Crystal, Space group, Theory, Energy of formation [eV/atom]
Pb5SeTe4, C2/m, PET-MAD-S 1.6 (machine-learned potential), -0.6